Computed values

La3Tl5 in Cmcm by r2SCAN+rVV10 -> current spin polarization (I_maj − I_min)/(I_maj + I_min) 0.0 %, √⟨v_F²⟩ 3.28 10⁵ m/s, minimum directional plasma frequency 2.25 eV, ρ × λ 32.3 10⁻¹⁶ Ω m², ρλ along the best axis 30.5 10⁻¹⁶ Ω m², resistivity times electron mean free path along the axis where the product is largest 35.8 10⁻¹⁶ Ω m²